Computed values

When Ga₂Mn₂Si [P-3m1] is calculated with r²SCAN, the modulus of elasticity in shear is 53.1 GPa, the modulus of elasticity is 138 GPa, the negative ratio of transverse to axial strain is 0.30, the mass density is 6.39 g/cm3, the bulk modulus −V(∂P/∂V) is 113 GPa and the universal elastic anisotropy index is 1.8. When K2PbTe3O12 [R-3m] is calculated with r2SCAN shifted to the HSE06 gap, the ordinary index no at 589 nm (E ⊥ c) is 1.93 and the n (E ∥ c, λ = 589 nm) is 1.92.